Simulation summary

An In atom (neighbours O at 2.08, 2.20, 2.25 and 2.30 Å; nearest metal Ga at 2.91 Å; 2.83 Å from the defect) with the most spin in its sphere at an O vacancy holding one H (charge 0; as H on metal; the missing O was bonded to 1 In, 1 Ga and 1 Zn; nearest metals Zn at 1.7 Å, Ga at 1.9 Å, In at 2.8 Å, Ga at 3.2 Å and Zn at 3.7 Å) in a-InGaZnO4 at a low density of 4.75 g/cm³ was studied in DFT (r2SCAN) (remark: a learned potential made the glass; it may ionize in a larger cell; this form is never the stable one in HSE06), where its s-orbital spin population in the atom's PAW sphere equals 0.135 electrons, its α minus β p-electron population in the atom's PAW sphere equals 0.057 electrons and its local d spin magnetization in the PAW sphere equals 0.008 electrons.